regular Zn-O bond near the a-HfO2/a-InGaZnO4 interface, 0.4 Å into the amorphous HfO2 from interface 1, total charge 0, reaction: Zn-O + H2O → Zn-OH + H-O by r²SCAN + harmonic transition-state theory (remark: one path at one site in one model; only H's modes are counted; no tunnelling; not checked against measurements) => KIE (kH/kD) of the forward reaction at 125 °C 3.5, KIE (kH/kD) of the forward reaction at 400 °C 2.2, reverse-rate isotope ratio, H over D, at T = 125 °C 2.9, reverse-rate isotope ratio, H over D, at T = 400 °C 2.0
a-InZnO (In:Zn = 1:1), In atom (bonded to 6 O; to 5 O without the defect; 3.35 Å from the defect) at an O vacancy (charge +2; the missing O was bonded to 4 In; nearest metals In at 2.3 Å, In at 2.3 Å, In at 2.3 Å, In at 2.5 Å and In at 3.3 Å) by r2SCAN (remark: not checked against measurements; a learned potential made the glass; the structure isn't a minimum in HSE06; includes a lasting rearrangement of the glass; without the cell's charged background, about 0.2 eV higher per unit of positive charge; with the core hole its sign may differ) => initial-state indium 1s core-electron binding energy minus its mean value in the film without defects -0.16 eV, initial-state chemical shift of the In 1s XPS binding energy from the same atom's defect-free value -0.40 eV
Ru(0001) (clean surface), reaction HfCp(OMe)3 → C8H13HfO3* + H* (by C-H scission; HfCp(OMe)3 = (cyclopentadienyl)trimethoxohafnium) at a full inhibitor layer of acetylacetone (enol) (bound by Hacac → C5H7O2* + ½ H2; 2.5 per nm²), less one molecule per cell,, 1.57 nm² cell, gas at 10 Pa by transition-state theory on r²SCAN+rVV10 (remark: not checked against measurements; an unconfirmed saddle; assumes that the H is carried off; other bonds change too; with estimated vibrations) => log10 of the net turnover frequency in s⁻¹ at 150 °C, neglecting competing reactions 3.5, log10 of the net turnover frequency in s⁻¹ at 250 °C, neglecting competing reactions 1.8, log10 of the net turnover frequency in s⁻¹ at 350 °C, neglecting competing reactions 0.5
the gas-phase reaction InMe3(OMe2) → InMe3 + Me2O by a collision-limit estimate on ωB97M(2)//PBE0-D3(BJ) (remark: not checked against measurements) => log₁₀ of the upper-bound high-pressure-limit rate coefficient in s⁻¹ at 200 °C 11.8, log₁₀ of the upper-bound high-pressure-limit rate coefficient in s⁻¹ at 300 °C 12.8
wurtzite-type CoO(0001) surface with a bridging OH coverage of 5.7 nm⁻² (model of the native oxide of Co), reaction OH* + BuPO3H2 → O2P(OH)Bu* + H2O (BuPO3H2 = butylphosphonic acid), 1.40 nm² cell, gas at 10 Pa by transition-state theory on rev-vdW-DF2//r²SCAN+rVV10 (remark: this method missed its lab check on sticking probabilities; an upper limit; no saddle was found; this method nearly closes the oxide's gap; with estimated vibrations) => log10 of the net turnover frequency in s⁻¹ at 150 °C, neglecting competing reactions 4.3, log10 of the net turnover frequency in s⁻¹ at 250 °C, neglecting competing reactions 4.3, log10 of the net turnover frequency in s⁻¹ at 350 °C, neglecting competing reactions 4.3, log10 of the net turnover frequency in s⁻¹ at 450 °C, neglecting competing reactions 4.2
tungsten (110) surface with an ordered (2×1) oxygen adlayer in three-fold hollows at half-monolayer coverage, reaction SiMe3(NMe2) → C5H14NSi* + H* (by C-H scission, on the surface's metal atoms; SiMe3(NMe2) = (dimethylamino)trimethylsilane), 1.13 nm² cell, gas at 10 Pa by transition-state theory on optB88-vdW//r²SCAN+rVV10 (remark: r2SCAN+rVV10 missed its lab check on sticking probabilities; a lower path may exist; assumes that the H is carried off) => log10 of the net turnover frequency in s⁻¹ at 150 °C, neglecting competing reactions 4.4, log10 of the net turnover frequency in s⁻¹ at 250 °C, neglecting competing reactions 4.3, log10 of the net turnover frequency in s⁻¹ at 350 °C, neglecting competing reactions 3.9, log10 of the net turnover frequency in s⁻¹ at 450 °C, neglecting competing reactions 3.5
the reaction Co(Me-amd)2(g) + 2/3 Si3H8(g) → CoSi2(s) + 2 CH3NC(CH3)NCH2(g) + 11/3 H2(g), Me-amd: N,N'-dimethylacetamidinate by r²SCAN+rVV10//rev-vdW-DF2 (remark: this method missed its lab check, putting depositions too far uphill) => electronic energy change of the reaction, ΔE 0.25 eV, Gibbs reaction energy at 200 °C, all gases at 1 bar each -2.26 eV, Gibbs reaction energy at 300 °C, all gases at 1 bar each -2.69 eV, Gibbs reaction energy at 400 °C, all gases at 1 bar each -3.13 eV
a-InGaZnO (In:Ga:Zn = 5:1:6), In atom (with a share of the trapped electrons; neighbours O at 2.11, 2.14, 2.22 and 2.28 Å; nearest metal In at 3.09 Å; 3.44 Å from the defect) at interstitial H (charge -1; as a hydroxyl; nearest metals In at 2.5 Å, In at 2.6 Å, Zn at 2.6 Å, Zn at 2.7 Å and In at 2.9 Å) by r2SCAN (remark: not checked against measurements; a learned potential made the glass; it may ionize in a larger cell; metals trap two of the electrons, and in HSE06 such forms are almost never as stable as charge +1; includes a lasting rearrangement of the glass; without the cell's charged background, about 0.2 eV higher per unit of positive charge; with the core hole its sign may differ) => initial-state indium 1s core-electron binding energy minus its mean value in the film without defects 0.38 eV, initial-state chemical shift of the In 1s XPS binding energy from the same atom's defect-free value 0.56 eV
gas-phase reaction Al(CH3CH(CH3)O)(CH3)2 + SiH3OSiOSiH3 → Al(Si(CH3)(OSiH3)2)(CH3CH(CH3)O)(CH3), second reactant: a molecular model of a twofold Si, which is a silylene; surface modeled: silica by ωB97X-D3(BJ) => length of the first reactant's aluminum–carbon bond undergoing reaction 1.95 Å, Al-C Mayer BO (reacting bond, reactant 1) 1.08, atomic charge of Al in the first reactant from Hirshfeld population analysis 0.61 e
amorphous SiO2 with 4.1 OH per nm², reaction O-H* + Ru(C6H6)(chd) → O-Ru(C6H6)(chd·H)* (Ru(C6H6)(chd) = (benzene)(1,3-cyclohexadiene)ruthenium) at a full inhibitor layer of bis(dimethylamino)dimethylsilane (bound by SiMe2(NMe2)2 + H* → SiC4H12N* + C2H7N; 2.1 per nm²), 1.45 nm² cell, gas at 10 Pa by transition-state theory on rev-vdW-DF2//r²SCAN+rVV10 (remark: not checked against measurements; one patch of a glass that a learned potential made; the product can fall back, so it assumes a further step that takes 1 s; the slab has a lower form; with estimated vibrations) => log10 of the net turnover frequency in s⁻¹ at 150 °C, neglecting competing reactions -26.3, log10 of the net turnover frequency in s⁻¹ at 250 °C, neglecting competing reactions -24.2, log10 of the net turnover frequency in s⁻¹ at 350 °C, neglecting competing reactions -22.7
a-HfO2 with an OH site density of 6.7 sites/nm², reaction GaMe3 → GaMe2* + Me* (GaMe3 = trimethylgallium), 1.19 nm² cell by rev-vdW-DF2//r²SCAN+rVV10 (remark: r2SCAN+rVV10 missed its lab check on barriers; one patch of a glass that a learned potential made) => activation barrier from the adsorbed state 0.77 eV, apparent barrier (transition state vs. separated reactants) -0.12 eV
reaction Ni(CH2CHCH2)Cp(g) + 2 SiH4(g) → NiSi2(s) + 8/5 CpH(g) + 21/5 H2(g) by optB88-vdW//rev-vdW-DF2 (remark: this method missed its lab check, putting depositions too far uphill) => electronic energy change of the reaction, ΔE -1.36 eV, Gibbs reaction energy at 200 °C, all gases at 1 bar each -2.98 eV, Gibbs reaction energy at 300 °C, all gases at 1 bar each -3.27 eV, Gibbs reaction energy at 400 °C, all gases at 1 bar each -3.58 eV
zinc-blende BP [F-43m], Si interstitial defect, charge +2, no free-carrier scattering, 1e20 defects/cm³ by r²SCAN + T-matrix and Boltzmann transport (remark: this method missed its lab check on dopants that give free carriers) => mean defect-induced phonon scattering rate at 1.5 THz 0.10 ns⁻¹, mean defect-induced phonon scattering rate at 2 THz 0.35 ns⁻¹, mean defect-induced phonon scattering rate at 3 THz 2.2 ns⁻¹, mean defect-induced phonon scattering rate at 4 THz 10 ns⁻¹, mean defect-induced phonon scattering rate at 6 THz 230 ns⁻¹, mean defect-induced phonon scattering rate at 8 THz 140 ns⁻¹
freestanding (111)-oriented Hf0.5Zr0.5O2 thin film 5 cation layers thick, cut from the ferroelectric orthorhombic Pca2_1 phase, polar axis c, Hf and Zr in alternate planes, at +3% biaxial strain, bare by r²SCAN+rVV10 (remark: the same calculation in HSE06 missed its lab check; the k-mesh can miss a band edge) => bulk-based ionization potential (IP) of the positive polar face 6.80 eV, E_vac − E_VBM(bulk) at the negative polar surface 7.33 eV
the aqueous conversion of [SiO(H2SiO4)(OH)2]²⁻ (tetrahedral, singlet, ligand bound by 1 O, protonated at O ×2) to [Si(H2SiO4)(OH)4]²⁻ (trigonal bipyramidal, singlet, ligand bound by 1 O, protonated at O ×2), balanced by liquid water; ligand, in any protonation state: silicate by r²SCAN-D4/SMD//B3LYP-D4 with no outer waters (remark: not checked against measurements) => ΔG° at 25 °C 21.0 kJ mol⁻¹
gas-phase dissociative ionization e⁻ + Mo(CO)(PMe3) → Mo(PMe3)⁺ + CO + 2 e⁻ by PBE0-D3(BJ)//ωB97X-D3(BJ) (remark: not checked against measurements) => thermodynamic threshold energy at 0 K 6.64 eV
O-deficient, Sr-doped monoclinic Hf0.5Zr0.5O2 (P21/c), 3.12% of cation sites holding Sr and 1.56% of O sites empty for charge neutrality, clamped to the polar phase's (001) plane at +1% biaxial strain, in its own lowest orientation, one quasi-random Zr16Hf15SrO63 cell by r²SCAN+rVV10 => unit-cell angle β 98.9 deg, V/N_cation 35.05 Å³, σ∥ (mean in-plane stress, tensile positive) 3.1 GPa
substitutional C on one Si site 1.9 Å below the Si-terminated TaSi2(10-12) surface, C relaxes off the site by rev-vdW-DF2 => height h of C above the top atoms of the bare surface -0.76 Å, C displacement from the ideal lattice site 1.17 Å, minimum C–Si interatomic distance 1.95 Å, minimum C–Ta interatomic distance 2.19 Å, Bader effective charge of C -1.84 e, maximum atomic displacement d_max in the host 0.14 Å
rutile TiO2 with 2 Ti replaced by Y and 1 oxygen vacancy in a supercell of 8 formula units, lowest arrangement found, (101) film clamped to the lattice of MoO2, space group P1, the ideal rutile cell's axes, single domain at 0 K and fixed strain by PBEsol (remark: the same calculation in r2SCAN+rVV10 missed its lab check; undoped rutile TiO2 comes out much too soft) => out-of-plane εr between E = −1 and +1 MV/cm 41.0, induced OOP polarization at 1 MV/cm (dielectrically stiffer sense) 3.53 μC/cm², out-of-plane energy storage density at 1 MV/cm (stiffer polarity) 1.76 J/cm³
O-deficient, Er-doped monoclinic HfO2 (P21/c), 6.25% of cation sites holding Er and 1.56% of O sites empty for charge neutrality, stress-free, one quasi-random Hf30Er2O63 cell by HSE06 on r²SCAN+rVV10 geometries (remark: not checked against measurements; 4f levels left out) => theoretical E_gap (counting any defect levels) 5.3 eV
amorphous InGaZnO4 quenched at 270 K/ps, O atom (bonded to 1 In, 2 Ga and 1 Zn; 2.96 Å from the defect) at interstitial H (charge -1; as H on metal; nearest metals Zn at 1.7 Å, In at 1.9 Å, Zn at 2.6 Å, Ga at 2.8 Å and Ga at 3.0 Å) by r2SCAN (remark: such values missed their lab check; a learned potential made the glass; usually not the lowest form at this charge) => oxygen-17 quadrupolar coupling C_Q 2.56 MHz, η (EFG) 0.67
the reaction CH3CH(CH2)CH3* → CH3C(CH2)CH3* + H* on Al-terminated RuAl(100) by r²SCAN+rVV10//rev-vdW-DF2 (remark: not checked against measurements) => ΔEr (each adsorbed species calculated separately) 0.73 eV
polar orthorhombic (Pca21) HfO2 with La on 6.25% of the cation sites and compensating vacancies on 1.56% of the O sites, (001) film at +2% biaxial strain, one quasi-random Hf30La2O63 cell by r2SCAN (remark: not checked against measurements) => theoretical E_gap (counting any defect levels) 4.0 eV
dissociation of ZrF2Cl into ZrF2 and Cl in the gas phase by ωB97M-V//ωB97X-D3(BJ) (remark: not checked against measurements; a ground state's spin is unsure) => bond dissociation energy (BDE) at 0 K 5.40 eV
in-plane diffusion of Cl in the Σ3 (111)/[1-10] symmetric tilt GB of BCC Mo by RPBE (remark: the same calculation in r2SCAN missed its lab check) => energy change on segregation from the lowest-energy site in bulk Mo (negative if energetically favourable) -1.62 eV
the aqueous cleavage of the Si-O bond of Si(CH3)(OH)2-OSiH3 (a cluster model of a low-k organosilicate) by water (helped by H2SO4), 3 further explicit waters, etchant at 1 mol/L, its parts already together, associative path by LC-ωPBE-D3(BJ)/SMD//B3LYP-D4 (remark: this method missed its lab check; the change with temperature is unreliable) => log10 of the pseudo-first-order Eyring rate constant per bond in s⁻¹ at 80 °C and 1 mol/L preassociated etchant -0.4, log10 of the pseudo-first-order Eyring rate constant per bond in s⁻¹ at 160 °C and 1 mol/L preassociated etchant 0.3
third transition state in the aqueous cleavage of the Sn-O bond of Sn(OH)3-OIn(OH)2(H2O) (a cluster model of an oxide of In, Ga, Zn or Sn, such as IGZO or ITO) by H2O2 (keeping its O-O bond), 3 further explicit waters, etchant at 1 mol/L, a path on which the metal first binds the new group; at this point: Sn-O breaks by ωB97M-V/SMD//B3LYP-D4 => Wiberg bond index (WBI) for the Sn-O bond to the departing group 0.05, IAO charge on the central Sn atom 1.94 e, IAO partial charge of the leaving oxygen atom -0.91 e
Si dangling bond (backed by three O) with B in place of the Si near the interface of SiO2 on Si(110), 4.3 Å into the amorphous SiO2 from interface 2 by HISS (remark: one site in one model; shallow levels aren't counted) => q for all EF within the Si band gap 0.00 e
beta-MgPd3 [Pm-3m] by RPBE + Boltzmann transport (remark: the same calculation in r2SCAN missed its lab check) => intrinsic (phonon-limited) resistivity ρ at 295 K 9.36 μΩ·cm, intrinsic (phonon-limited) resistivity ρ at 373 K 11.9 μΩ·cm, intrinsic (phonon-limited) resistivity ρ at 673 K 20.9 μΩ·cm
Ga1 N1, gallium–nitrogen divacancy, in its lowest form at each charge by r2SCAN (remark: its two charges lie on unlike sites or axes; not checked against measurements) => (-2/-1) thermodynamic transition level above the valence band edge 1.34 eV, pressure coefficient of ε(-1/-2) − EV 0 meV/GPa, pressure dependence of the (-1/-2) level depth below EC, d(EC − ET)/dP 36 meV/GPa
neutral C atom interacting with a neutral Rb atom in vacuum, lowest electronic state found, relative to the separate atoms by scalar-relativistic MP2 (remark: not checked against measurements) => interaction energy at a separation of 0.9 Å 72.53 eV, interaction energy at a separation of 1 Å 45.02 eV, interaction energy at a separation of 1.1 Å 28.14 eV, interaction energy at a separation of 1.2 Å 17.85 eV, interaction energy at a separation of 1.3 Å 11.54 eV, interaction energy at a separation of 1.4 Å 7.613 eV
oxygen interstitial close to the amorphous Al2O3/amorphous InGaZnO4 interface, 2.3 Å into the amorphous Al2O3 from interface 1, bonded to 1 Al + 1 In + 1 O at charge +1, bonded to 2 Al + 1 In at charge -2 by HSE06 (remark: one site in one model; this method missed its lab check) => isotropic 17O hyperfine splitting constant of the atom bearing the most spin density, in the +1 charge state -54.9 MHz